Computed values

W on Hf's site next to interstitial H in monoclinic HfO2 [P21/c] (net spin 2 μB at charge +1 and 1 μB at charge 0, in a metastable form at charge +1) was studied in HISS (remark: the carrier changes its orbital on the way; one vibration describes it poorly; the host also self-traps holes; such barriers missed their lab check, and real ones can be far lower), where its height of the crossing point above the initial-state minimum in the configuration coordinate diagram, hole capture at q = 0 equals 0.28 eV and its activation barrier for capture of a hole at charge 0, Marcus model equals 0.15 eV. An antimony dopant on a hafnium site in ordered Hf₀.₅Zr₀.₅O₂ [#7] (total magnetic moment 1 μB for q = -4 and 0 μB for q = -5) was studied in HISS (remark: one charge is never the lowest (negative U); the same atoms are lower as another defect; an unsure charge correction; the carrier changes its orbital on the way; such barriers missed their lab check, and real ones can be far lower), where its classical activation energy for electron capture at charge -4, from the CC diagram equals 0.02 eV and its Marcus barrier height for electron trapping at the defect with charge -4 equals 0.02 eV.